First-principles data

formula & space group & system & theory & remark & result \\
\hline
cubic MgO (magnesium oxide) & Fm-3m, #225 & As_i defect, +3 charge state, 1 × 10²⁰ defects per cm³, at 300 K within the relaxation time approximation, excluding scattering by free carriers & HSE06 (partly with r2SCAN force constants) + T-matrix and Boltzmann transport & the same calculation in r2SCAN missed its lab check on dopants that give free carriers; the defect's scattering is probably a little low & vibrational frequency below which modes carry 50% of the phonon heat flux 5.4 THz; phonon MFP Λ at κ_cum/κL = 50% 19 nm \\
monoclinic hafnia & P21/c, #14 & Ni_i defect, charge +1, spin 1/2, about Ci symmetry, nucleus: Hf with 7 O at 2.05 to 2.22 Å, 2.93 Å from the atom with the most spin, mean of 2 alike & HSE06 & hardly checked against measurements for such a metal; the isotropic part lacks core polarization & ¹⁷⁷Hf HFC principal value Aii (lowest in magnitude) -1.60 MHz; ¹⁷⁷Hf principal hyperfine coupling constant (middle by magnitude) -1.63 MHz; principal component of A(¹⁷⁷Hf) with the largest absolute value -1.76 MHz \\